Formula  System  Method  Remark  Energy relative to the polar phase [meV per 4-atom cell]
SnS-type PbGeSSe monolayer with Ge and S on top and Pb and Se on the bottom  polar displacement along the cell diagonal, own relaxed lattice  r²SCAN  not checked against measurements  62.99
2D GeS (monolayer, SnS prototype)  at +4% biaxial strain, in a form that is relaxed from a start with the two planes slid opposite ways, and the metals close together between the chalcogens, on the polar form's lattice  r2SCAN+rVV10  not checked against measurements  13.62
SnS-type monolayer of SnSiS2 (Si and S above, Sn and S below)  polar displacement along the cell diagonal, own relaxed lattice  PBEsol  not checked against measurements; the gap closes away from the polar form, so it's sensitive to the k-mesh  63.71
SnS-type monolayer of PbGeSe2 (Ge and Se above, Pb and Se below)  paraelectric reference structure, own optimized lattice constants  PBEsol  not checked against measurements  67.18
SnS-type SnGeSeTe monolayer with Ge and Se on top and Sn and Te on the bottom  off-centring reoriented along the zigzag axis, fixed polar-form cell  r2SCAN+rVV10  not checked against measurements; the gap closes away from the polar form, so it's sensitive to the k-mesh  340.57
2D PbSe (monolayer, SnS prototype)  undistorted form, cell fixed to the polar phase  r²SCAN  not checked against measurements; it has no polar well  0.00